First-principles data

## monoclinic ZrO2, (N_O + F_O) complex, minimum-energy configuration at every charge state
DFT-r2SCAN results
remark: the pair may not be bound; the supercell may bias an open shell's anisotropy; not checked against measurements
slope of defect formation energy vs. (001) biaxial tensile strain, charge state +3, Fermi level at VBM: -13 meV/%
strain coefficient of the formation energy for uniaxial stress along [100], tension positive, charge state q = +3, EF = VBM: 39 meV/%

## the gas-phase ion-pair formation e⁻ + Al(OAc)2 → Al(OAc)⁺ + OAc⁻ + e⁻
ωB97M-V//ωB97X-D3(BJ) results
remark: not checked against measurements
thermochemical threshold Eth(0 K): 8.48 eV

## 4H-SiC, Sb_C, 4H crystal, h site of the C sublattice, uncharged defect, spin 2S = 1, mean over all directions
r2SCAN + T-matrix and Boltzmann transport results
remark: this method missed its lab check; leaves out scattering by the defect's spin or reorientation; rough, as it's largely extrapolated to long waves
kL (300 K, defect conc. 1e21 cm⁻³): 47.3 W/m-K

## hydroxylated m-HfO2(-111) slab with 2.3 singly coordinated and 2.3 bridge-bonded OH groups per nm² of surface, Si atom (bonded to O and 3 C) of intact adsorbed SiMe3(OEt), adsorbate coverage of 0.76 per nm²
r2SCAN+rVV10 results
Si–O bond length: 1.73 Å
minimum Si–C bond length: 1.86 Å
longest Si–C bond: 1.87 Å
height h above the top non-H atom of the adsorbate-free slab: 1.9 Å

## w-AlN with 2.08% P on the anion sublattice, single-domain configuration, supercell of Al48PN47, σij = 0 for all components
DFT-HSE06 results
remark: not checked against measurements
piezoelectric tensor element e33: 1.52 C m⁻²
piezoelectric tensor element e31: -0.58 C m⁻²
piezoelectric tensor element e15: -0.31 C m⁻²
effective piezoelectric stress coefficient e31,f of a clamped film: -1.02 C m⁻²

## the gas-phase dissociative electron attachment e⁻ + WOBr4 → WOBr3⁻ + Br
CCSD(T)//ωB97X-D3(BJ) results
remark: not checked against measurements; some of this molecule's thresholds have a large triples correction
thermochemical threshold Eth(0 K): -0.49 eV

## YRe4Si2 (P42/mnm, tetragonal), at the r2SCAN equilibrium geometry
LAK + Boltzmann transport with a constant mean free path results
remark: the same calculation in r2SCAN missed its lab check; so anisotropic that a polycrystal's value can lie far from the mean
ordinary Hall coefficient for B ∥ a and ωcτ ≪ 1 at 295 K (RH < 0 for electrons): 0.900 ×10⁻¹⁰ m³/C
low-field ordinary Hall coefficient RH at 295 K for B ∥ c: 0.575 ×10⁻¹⁰ m³/C
low-field ordinary Hall constant at 295 K, averaged over field directions (positive if hole-like): 0.792 ×10⁻¹⁰ m³/C

## α-cristobalite SiO2(101) surface with 4.9 NH2/nm², reaction N-H* + ZrCl4 → N-ZrCl3* + HCl (first ligand exchange), computational cell spanning 1.63 nm^2
transition-state theory on rev-vdW-DF2//r2SCAN+rVV10 results
remark: r2SCAN+rVV10 missed its lab check on barriers; the products lie above the transition state; the surface is metastable, as it has a lower form
log10(r/s⁻¹) per free site from the gas at 1 Torr and 400 °C: 3.6
common logarithm of the rate coefficient in s⁻¹ for reaction from the adsorbed state at T = 100 °C: -0.6
common logarithm of the rate coefficient in s⁻¹ for reaction from the adsorbed state at T = 200 °C: 2.1
common logarithm of the rate coefficient in s⁻¹ for reaction from the adsorbed state at T = 300 °C: 3.8
common logarithm of the rate coefficient in s⁻¹ for reaction from the adsorbed state at T = 400 °C: 5.0

## hcp Co (P63/mmc), Hf on Co's site
DFT-PBEsol results
m_loc (solute): -0.3 μ_B
defect-induced magnetic moment change ΔM: -4.8 μ_B

## amorphous InGaZnO4 quenched at 270 K/ps, O atom (bonded to 2 Ga and 1 Zn; 2.36 Å from the defect) at interstitial H (charge +1; as a hydroxyl; nearest metals Ga at 2.3 Å, In at 2.5 Å, Ga at 2.5 Å, Zn at 2.6 Å and Ga at 2.7 Å)
LAK on r2SCAN geometries results
remark: such values missed their lab check; a learned potential made the glass
¹⁷O quadrupolar coupling constant C_Q: 4.75 MHz

## orthorhombic antipolar Hf0.5Zr0.5O2 (space group No. 61, Pbca) containing magnesium on 3.12% of its cation sites and charge-balancing oxygen vacancies on 1.56% of its O sites, on a (001) polar-phase template at -1% epitaxial strain, in its own energetically favored orientation, one Zr16Hf15MgO63 quasirandom configuration
DFT (LDA) results
remark: not checked against measurements
energy relative to the polar orthorhombic Pca2_1 film: -16.7 meV per formula unit

## OH-terminated amorphous Al2O3 (7.2 OH nm⁻²), C atom (in CH3; bonded to 3 H, and to O of the surface) of reacted CH2 (turned into CH3 (with H from the slab, on O)), adsorbate coverage of 0.90 per nm²
HSE06 ΔSCF on r2SCAN+rVV10 geometries results
remark: not checked against measurements; one small patch, and a learned potential made the glass; the surface is metastable, as it has a lower form; other products may be lower
XPS chemical shift of C 1s vs. C bonded to 4 H in CH4(g): 0.91 eV

## Ge (Fd-3m, cubic), knocked-on germanium atom, 144-atom simulation box at 0 K, one trajectory at recoil energy 51.4 eV, 4 bonded Ge neighbours, knock-on along [-0.04 -0.73 1] at 35° to the direction towards one of them, Ge atom 4.0 Å forward along the recoil axis and 0.6 Å off it
r2SCAN molecular dynamics results
distance between the recoiling atom and its original site 59.18 fs into the recoil: 3.88 Å
distance between the recoiling atom and its original site 88.95 fs into the recoil: 4.57 Å
distance between the recoiling atom and its original site 134.08 fs into the recoil: 5.54 Å
distance between the recoiling atom and its original site 201.88 fs into the recoil: 5.53 Å
distance between the recoiling atom and its original site 298.81 fs into the recoil: 5.27 Å
distance between the recoiling atom and its original site 446.33 fs into the recoil: 4.57 Å

## YAG (Y3Al5O12), Zn_Al, Wyckoff 24d, CN = 4 (O), d_avg = 1.77 Å
DD-RSH-CAM results
distance between Zn and its nearest neighbor O in the +3 charge state: 1.79 Å
Zn dopant offset from the lattice site at q = +3: 1.44 Å
distance between Zn and its nearest neighbor O in the +2 charge state: 1.79 Å
Zn dopant offset from the lattice site at q = +2: 1.05 Å
distance between Zn and its nearest neighbor O in the 0 charge state: 1.87 Å
Zn dopant offset from the lattice site at q = 0: 0.20 Å

## bare TiN(100) slab, reaction [C2H3O2]* + MoCl5 → Cl* + [C2H3O2]MoCl4* at a full inhibitor layer of acetic acid (bound by AcOH → C2H3O2* + ½ H2; 5.6 per nm²), 1.78 nm² periodic slab model
r2SCAN+rVV10 results
remark: not checked against measurements; from a constrained structure, not a true saddle; the adsorbed precursor is ionized, so this holds only at about one per cell
activation barrier from the adsorbed state: 0.73 eV

## gas-phase reaction AlH(CH3)2 + HCl → AlH(CH3)Cl + CH4
ωB97M-V//ωB97X-D3(BJ) results
transmission coefficient κ (Eckart tunneling, highest TS, 100 °C): 1.2
transmission coefficient κ (Eckart tunneling, highest TS, 200 °C): 1.1
transmission coefficient κ (Eckart tunneling, highest TS, 300 °C): 1.1
transmission coefficient κ (Eckart tunneling, highest TS, 400 °C): 1.1

## hydrogen interstitial close to the amorphous Al2O3/amorphous In3GaZn2O8 interface, depth of 0.2 Å in amorphous Al2O3 from interface 2, 1 O neighbor(s) in charge state +1, 1 Ga neighbor(s) in charge state -1
DFT-HSE06 results
remark: one site in one model; the H stays a proton, with its electrons on the stack's own atoms; this method missed its lab check
isotropic 69Ga hyperfine parameter at the most spin-polarized atom in charge state 0: 3290.8 MHz

## the gas-phase dissociative ionization e⁻ + RuCpH(CO)2 → RuH(CO)2 + Cp⁺ + 2 e⁻
r2SCAN-D4//ωB97X-D3(BJ) results
remark: not checked against measurements
thermochemical threshold Eth(0 K): 12.68 eV

## an isolated pair of neutral Co and Cu atoms, lowest electronic state found
scalar-relativistic r2SCAN results
highest occupied molecular orbital (HOMO) energy at r = 1.2 Å: -3.49 eV
highest occupied molecular orbital (HOMO) energy at r = 1.3 Å: -3.58 eV
highest occupied molecular orbital (HOMO) energy at r = 1.4 Å: -3.42 eV
highest occupied molecular orbital (HOMO) energy at r = 1.5 Å: -3.41 eV
highest occupied molecular orbital (HOMO) energy at r = 1.6 Å: -3.44 eV
highest occupied molecular orbital (HOMO) energy at r = 1.8 Å: -3.53 eV

## ion-pair process e⁻ + W(C6H6)2 → [W(C6H6)]⁻ + [C6H6]⁺ + e⁻ (gas phase)
ωB97M-V//ωB97X-D3(BJ) results
remark: not checked against measurements; a ground state's spin is unsure
thermochemical threshold Eth(0 K): 12.37 eV

## dipolar dissociation (DD) channel e⁻ + MoHCl3 → Cl⁻ + [MoHCl2]⁺ + e⁻ (gas phase)
r2SCAN-D4//ωB97X-D3(BJ) results
remark: not checked against measurements
thermochemical threshold Eth(0 K): 9.13 eV

## gaseous Ti(CH3)2Cl2
ωB97X-D3(BJ) results
electric dipole magnitude: 2.15 D

## In-Zn-O in the amorphous phase (In:Zn at. ratio 1:3), O atom (neighbours Zn at 1.95 Å (which has 4 O), Zn at 1.98 Å (4 O), Zn at 2.02 Å (4 O), In at 2.27 Å (4 O); 2.96 Å from the defect) at an O vacancy (charge +1; the missing O was bonded to 2 In and 1 Zn; nearest metals Zn at 1.8 Å, In at 2.2 Å, In at 2.3 Å, Zn at 3.2 Å and Zn at 3.3 Å)
LAK on r2SCAN geometries results
remark: not checked against measurements; a learned potential made the glass; it may ionize in a larger cell; this form is never the stable one in HSE06
one-third of the trace of the ¹⁷O hyperfine tensor: -64.9 MHz
¹⁷O hyperfine coupling Axx (smallest-magnitude principal value): -53.6 MHz
intermediate-magnitude principal value of the ¹⁷O hyperfine tensor: -54.1 MHz
largest-magnitude principal value of the ¹⁷O hyperfine tensor: -87.1 MHz

## polar o-Hf0.5Zr0.5O2 with 6.25% of the cations replaced by Al and 1.56% of the O sites left vacant as compensation, (111) film, -1% biaxial strain, one Hf15Zr15Al2O63 SQS
r2SCAN+rVV10 results
mean Bader net atomic charge on aluminum: 2.59 e
mean Bader net atomic charge on hafnium: 2.73 e
mean Bader net atomic charge on zirconium: 2.69 e
mean Bader net atomic charge on oxygen: -1.37 e

## amorphous mixed oxide of indium, gallium and zinc in the atomic proportions 1:1:4, O atom (bonded to 1 Ga and 3 Zn at 1.81 to 2.23 Å), quenched structure 1, no defects
HSE06 on r2SCAN geometries results
remark: such values missed their lab check; a learned potential made the glass
¹⁷O quadrupolar coupling constant C_Q: -2.42 MHz

## gas-phase reaction Ti(NMe2)(OMe)3 → TiH(OMe)3 + MeN=CH2
PBE0-D3(BJ) results
transition-state imaginary wavenumber (magnitude): 157 1/cm
internuclear distance of the partially broken C-H bond in the activated complex: 1.988 Å
internuclear distance of the partially broken Ti-N bond in the activated complex: 2.350 Å
dTS(Ti-H), forming bond: 1.760 Å

## gaseous Ru(CO)(PF3)⁺, doublet, cation of: carbonyl(trifluorophosphine)ruthenium
ωB97X-D3(BJ) results
R_Ru–C: 1.856 Å
R_Ru–P: 2.160 Å
angle C-Ru-P: 87 °

## the gas-phase dissociative ionization e⁻ + CH2FCHF → CH2F⁺ + CHF + 2 e⁻, parent molecule: 1,2-difluoroethyl radical
B2GP-PLYP-D3(BJ)//ωB97X-D3(BJ) results
remark: not checked against measurements
thermochemical threshold Eth(0 K): 12.83 eV

## scandium-doped wurtzite AlN (50% of cation sites), Al24Sc24N48 SQS (one configuration), (0001) film strained biaxially by -2%, homogeneous +P to -P or reverse switching through the layered hexagonal structure
r2SCAN+rVV10 results
remark: not checked against measurements
switching barrier Eb: 181.4 meV per formula unit
energy of the switched state relative to the initial state, with the dopant sites unchanged: 2.5 meV per formula unit

## H-passivated Si(001)-(2×1) with +1.5% biaxial in-plane strain, reaction PH3(g) + H* → PH2* + H2(g) (exchange with a surface group; the two bonds swap partners) at a surface Si atom, 2.44 nm² simulation cell
r2SCAN+rVV10 results
remark: not checked against measurements
activation energy from the adsorbed state: 2.14 eV
apparent barrier referenced to separated reactants: 1.91 eV
Ea,rev (from adsorbed products): 2.21 eV
overall barrier height, largest energy difference between any state and a later, higher one, counting desorption: 2.14 eV

## gas-phase dissociative electron attachment e⁻ + InMe2(NH2) → InMe2⁻ + NH2
PBE0-D3(BJ)//ωB97X-D3(BJ) results
remark: not checked against measurements
thermochemical threshold Eth(0 K): 1.98 eV

## Si2N2O (Cmc21, orthorhombic), (H_i + V_O) complex, charge -2, spin 1/2, about C1 symmetry, nucleus: N with 3 Si at 1.68 to 1.89 Å, 1.89 Å from the atom with the most spin
DFT-HSE06 results
a_iso(¹⁴N): 25.2 MHz
b(¹⁴N) in A∥ = a + 2b: 1.84 MHz
¹⁴N NQCC: -2.02 MHz
η_EFG: 0.11
spin-up minus spin-down electron count in the atom's Voronoi cell: 0.049 electrons
PAW-sphere s spin population of the atom: 0.008 electrons